Computed values

According to RPBE//rev-vdW-DF2, the reaction SiF* → F* + Si* on Si-terminated NbSi2(10-12) precovered with 13.7 Si per nm² (1.53 nm² cell) (remark: the layer has a lower arrangement that the search missed; the surface itself rearranges) has a change in transition-state energy from the clean surface, with both energies relative to the gas of -0.22 eV.
According to PBEsol, interfacial diffusion of Ga at the Rh(111)/α-quartz SiO2(0001) coincidence interface with O termination (13:4 surface unit cells, twist angle 13.9°, in-plane strain in SiO2 of -1.5% and -1.5%) (remark: the same calculation in r2SCAN missed its lab check; an idealized interface) has a vacancy-mediated migration barrier of substitutional Ga on Rh sites along [-101], as an Ga–vacancy pair of 2.77 eV, a vacancy-mediated migration barrier of substitutional Ga on Rh sites along [1-21], as an Ga–vacancy pair of 2.77 eV, a Ga interstitial(cy) migration barrier along [-101] of 1.60 eV and a Ga interstitial(cy) migration barrier along [1-21] of 1.60 eV.
At the r²SCAN+rVV10//rev-vdW-DF2 level, bond scission in adsorbed C2H6 yielding C2H5* + H* on the Si/Ti-terminated (131) plane of the C54 polymorph of TiSi2 (Miller indices for a < b < c) (remark: the same calculation in rev-vdW-DF2 missed its lab check; the barrier may be too low, as DFT didn't follow the whole path) shows a barrier height from the adsorbed reactant to the transition state of 0.93 eV and a transition-state energy relative to the gas-phase reactant of 0.28 eV.
According to HISS, a magnesium–vacancy defect pair (Mg(Zn)–V(In)) in InGaZnO4 in P2/m (ordered-cation cell, In site, coordination number 6 (O), d_avg = 2.19 Å, M = 2 μB (q = -1), M = 1 μB (q = -2)) (remark: the same atoms are lower as another defect) has a configuration coordinate displacement ΔQ for the -1/-2 transition of 3.14 amu^½ Å and a largest single-atom relaxation between charge states -1 and -2 of 0.20 angstrom.
According to LAK on r²SCAN geometries, an O atom (bonded to 1 In, 2 Ga and 1 Zn; 3.03 Å from the defect) at an O vacancy holding one H (charge -1; as H on metal; the missing O was bonded to 2 Ga and 1 Zn; nearest metals Ga at 1.7 Å, Zn at 1.9 Å, Ga at 2.5 Å, Zn at 3.2 Å and Ga at 3.3 Å) in amorphous mixed oxide of indium, gallium and zinc in the atomic proportions 1:3:6 (remark: such values missed their lab check; a learned potential made the glass; it may ionize in a larger cell; metals trap two of the electrons, and in HSE06 such forms are almost never as stable as charge +1) has a ¹⁷O QCC (C_Q) of -3.94 MHz.
At the HSE06 ΔSCF level, a Zr atom (bonded to 6 O at 1.94 to 2.49 Å; 2.6 Å from the defect's centre; 0.5 Å into the amorphous ZrO2 from the interface) at an O vacancy (charge +2; 2.0 Å into the amorphous Al2O3 from the interface) in a stack of a-ZrO2/a-Al2O3 stack (remark: atoms' shifts narrowly missed their lab check; one small model of the interface; includes a wider rearrangement of the stack) shows a Zr 3d chemical shift relative to the same atom in the absence of the defect of 0.43 eV.
According to HSE06-D3(BJ)//r²SCAN+rVV10, the ligand transfer O* + GeF4 → O-GeF3* + F*, which hands F to a top Hf atom (originally bonded to 6 O) on bare monoclinic HfO2(-111) (1.31 nm² cell) (remark: not checked against measurements; the ligand ends on another atom) has a product energy relative to the isolated reactants, at the most favourable site found of -3.07 eV.
At the r2SCAN level, an O atom (bonded to 3 In; 2.36 Å from the defect) at interstitial H (charge +1; as a hydroxyl; nearest metals In at 2.5 Å, In at 2.6 Å, In at 2.6 Å, In at 3.0 Å and In at 3.4 Å) in amorphous In2O3 (remark: such values missed their lab check; a learned potential made the glass; the sign means little, as η is near 1) shows a ¹⁷O QCC (C_Q) of 4.66 MHz and an asymmetry parameter of the nuclear quadrupole interaction of 0.96.
According to TASK, hydrogen interstitial near the heterointerface of an amorphous Al2O3 film on amorphous Si3N4 (4.6 Å from interface 1 in a-Al2O3, bonded to 1 O for q = +1 and to 1 Al for q = -1) (remark: one site in one model; the H stays a proton, with its electrons on the stack's own atoms; its depth differs with its charge; the same calculation in HSE06 missed its lab check) has a defect effective U parameter centered on charge state 0 of -3.30 eV.
According to HSE06 on r²SCAN geometries, an In atom (neighbours O at 2.07, 2.08, 2.12, 2.19 and 2.28 Å; nearest metal In at 3.18 Å; 2.79 Å from the defect) at interstitial H (charge +1; as a hydroxyl; nearest metals In at 2.4 Å, In at 2.6 Å, Zn at 2.8 Å, In at 2.8 Å and In at 2.8 Å) in a-InZnO (In:Zn = 5:1) (remark: such values missed their lab check, which had only other elements; a learned potential made the glass; the sign means little, as η is near 1) has a C_Q(¹¹⁵In) of 135 MHz and an asymmetry parameter of the nuclear quadrupole interaction of 0.97.
At the DD-RSH-CAM level, Bi on P's site in In4AsP3 in P-43m (an ordered alloy) shows a single stable charge state of the dopant of 0.00 e.
According to HSE06 on r²SCAN geometries, an O atom (bonded to 3 In and 1 Zn; 3.10 Å from the defect) at an O vacancy (charge +2; the missing O was bonded to 2 In and 1 Zn; nearest metals Zn at 1.9 Å, In at 2.2 Å, In at 2.3 Å, In at 3.2 Å and In at 3.5 Å) in amorphous mixed oxide of indium, gallium and zinc in the atomic proportions 10:1:1 (remark: such values missed their lab check; a learned potential made the glass) has a ¹⁷O QCC (C_Q) of 2.87 MHz.
At the r²SCAN+rVV10 level, a short-circuited V(110)/wurtzite GaN(0001)/V(110) capacitor (N = 8 cation layers, bcc V electrodes in-plane strained to the film, one domain) (remark: not checked against measurements; an interface reacted; a band edge is near the Fermi level in r2SCAN+rVV10, so carriers may spill into the film) shows an internal electric field along the film normal (positive along the polarization) of 6.5 MV/cm.
At the r²SCAN+rVV10 level, SiMe4 adsorbed on bare InP(110) (coverage 0.68 × 10¹⁴ cm⁻², molecular state) shows a minimum non-bonding separation of adsorbate H from surface In of 2.67 angstrom and a maximum change in Si–C bond length upon adsorption of 0.014 angstrom.
At the HSE06 level, a rhodium dopant on an aluminum site (Rh(Al)) in ordered Ga0.5Al0.5Sb in P-4m2 (ordered alloy) (remark: spin-orbit coupling matters here, and is left out; less sure for a partly filled d or f shell; a lower state may be missing) shows a (0/+1) thermodynamic transition level above the valence band edge of 0.25 eV, a (0/+1) thermodynamic transition level below the conduction band edge of 0.84 eV, a (−1/0) thermodynamic transition level above the valence band edge of 0.63 eV and a (−1/0) thermodynamic transition level below the conduction band edge of 0.46 eV.
According to ωB97X-D3(BJ), the gas-phase transition structure for abstraction by Cl from SiCl(CH3)3, forming SiCl(CH2)(CH3)2 and HCl (doublet reaction channel) has an imaginary frequency ν‡ (absolute value) of 1087 1/cm, a Hirshfeld partial charge summed over the first reactant's atoms of 0.18 e and an α minus β electron population on the first reactant's atoms of 0.65.